| crystal | space group | case | theory | remark | result |
|---|---|---|---|---|---|
| BaCoSi | P4/nmm | (1 0 0)-oriented surface, film thickness 9.7 Å | r²SCAN+rVV10 | - | work function 2.66 eV |
| BaCa4Mg | P4/mmm | tin replacing magnesium (Sn_Mg), 1/4 substitution | DFT-r2SCAN | - | lattice constant a 4.052 Å; lattice constant c 15.43 Å; mean distance from the doped site to its 8 nearest neighbours 3.355 Å; change in volume per atom -1.186 % |
| MnFe7 | Cmmm | (0 1 0)-oriented surface, film thickness 5.9 Å | DFT-PBEsol | doubtful | net magnetic moment 2.25 μB per atom |
| ZnAl2O4 spinel | - | nickel replacing aluminum (Ni_Al), 1/16 substitution | DFT-r2SCAN | - | substitution energy 5.94 eV |
| RbCaH2F | P4/mmm | K substituting for Rb, 1 in 6 | DFT-r2SCAN | - | substitution energy 0.11 eV |
| Co2NiCuAl4 | P4mm | iridium replacing cobalt (Ir_Co) (site 2 of 2), 1/8 substitution | DFT-PBEsol | - | lattice constant a 2.868 Å; lattice constant c 11.58 Å; mean distance from the doped site to its 8 nearest neighbours 2.524 Å; change in volume per atom 1.300 % |
| Ba3MgO | Pm-3m | tin replacing magnesium (Sn_Mg), 1/8 substitution | r²SCAN+rVV10 | - | density of states within about 0.4 eV of the Fermi level 0.814 states/eV per atom |
| AgZnPO4 | I-4 | - | WC | - | elastic constant C44 22.00 GPa; Poisson's ratio (Hill average) 0.397; longitudinal speed of sound in a polycrystal 4.923 km/s; transverse speed of sound in a polycrystal 2.037 km/s; elastic Debye temperature 284.6 K |
| LiNaPb2Br4Cl2 | P1 | - | PET-OMat-S+D3(BJ) (machine-learned potential) | - | shear modulus (Hill average) 7.32 GPa; Young's modulus (Hill average) 19.58 GPa; highest zone-centre vibration of the computed cell 242.8 cm⁻¹; energy of mixing from LiNaPb2Cl6 and LiNaPb2Br6 in the R3 structure 4.699 meV/atom; Poisson's ratio (Hill average) 0.337; longitudinal speed of sound in a polycrystal 2.499 km/s |
| Mg4Rh2Ag3 | P-3m1 | (10-10)-oriented surface, film thickness 15.4 Å | DFT-r2SCAN | - | work function 3.94 eV |
| CuIn2PSe2 | I-4m2 | (100) surface, 8.2 Å film | DFT-r2SCAN | - | electron affinity 4.38 eV |
| La4YCu5 | P4/mmm | - | DFT-HSE06 | - | calculated band gap 0.00 eV |
| Cd4ZnTe5 | I-4 | (1 0 0)-oriented surface, film thickness 10.1 Å | DFT (LDA) | - | ionization potential 5.24 eV |
| HfCoSi3 | Cmmm | - | PET-OMat-S (machine-learned potential) | - | shear modulus (Hill average) 87.23 GPa; Young's modulus (Hill average) 219.5 GPa; Poisson's ratio (Hill average) 0.258; longitudinal speed of sound in a polycrystal 6.096 km/s; transverse speed of sound in a polycrystal 3.481 km/s; elastic Debye temperature 468.6 K |
| IrRh3 | Pm-3m | (111) surface, 10.9 Å film | mBEEF | - | density of states within about 0.2 eV of the Fermi level 1.402 states/eV per atom |
| Pt5Se9Te | P3m1 | neutral selenium antisite on the platinum site (Se_Pt) (site 3 of 5), pure-element reservoirs, 60-atom supercell | MS-B86bl | doubtful: it includes the strain energy of another functional's geometry | formation energy 2.07 eV |
| Li4BaAs2 | R-3m | (11-20)-oriented surface, film thickness 11.1 Å | WC | - | calculated smallest direct gap 0.934 eV |
| delafossite CuGaO2 | R-3m | palladium replacing copper (Pd_Cu), 14.3% Pd-doped | PBEsol+DMFT | - | largest lasting moment of a d shell in the paramagnet 0.478 μB; largest instantaneous moment of a d shell 0.833 μB |
| V10Mn | C2/m | (1 0 0)-oriented surface, film thickness 13.7 Å | r²SCAN+rVV10 | - | surface energy 3.29 J/m² |
| AlVO4 | P2/c | magnesium replacing aluminum (Mg_Al), 1/4 substitution | DFT-r2SCAN | - | substitution energy 2.86 eV |
| HfN | P63/mmc | selenium replacing nitrogen (Se_N), 1/24 substitution | DFT-r2SCAN | - | density of states within about 0.4 eV of the Fermi level 0.247 states/eV per atom |
| MoRuNi | P21/m | (0 1 0)-oriented surface, film thickness 6.3 Å | DFT-HSE06 | doubtful: it includes the strain energy of another functional's geometry | surface energy 2.75 J/m² |
| Ba2SrCaS4 | P2/m | - | DFT-PBEsol | - | static dielectric constant 13.8 |
| HgSn3SbP | P21/m | (0 1 0)-oriented surface, film thickness 6.0 Å | DFT-r2SCAN | doubtful: it includes the strain energy of another functional's geometry | surface energy 0.33 J/m² |